{"formula": "Si3PH9", "sg": "P21/c", "xc": "DFT-HSE06", "calculated direct band gap [eV]": 5.15, "calculated Eg^SOC [eV]": 5.08}
{"formula": "HfNb4In", "sg": "Cmmm", "xc": "DFT-r2SCAN", "interband part of Im ε(ω) at a photon energy of 3 eV": 16, "interband part of Im ε(ω) at a photon energy of 5 eV": 11}
{"formula": "Li2AgPS4", "sg": "Pmn21", "xc": "DFT-r2SCAN", "r2SCAN band gap before spin-orbit correction [eV]": 2.89}
{"formula": "Y3ScS6", "sg": "Pnnm", "xc": "DFT-HSE06", "calculated direct band gap [eV]": 1.38, "calculated Eg^SOC [eV]": 1.37}